First-principles data

We ran rVV10 on rhombohedral Ga2PbBr6 (R3) (-1.5% biaxial strain in the (0001) plane) and found that its energy relative to the unstrained cell is 1.459 meV/atom and its mean in-plane stress, positive in tension is -0.493 GPa.